{"compound": "divanadium carbide (V₂C)", "space_group": "Pnma, #62", "method": "r²SCAN", "formation enthalpy [eV/atom]": -0.57, "measured": "V2C (phase not stated): formation enthalpy -147.28 kJ/mol (298 K)"}
{"compound": "TiNiP", "space_group": "Pnma", "method": "GGA-PBEsol", "magnetic moment [μB/atom]": 0.00}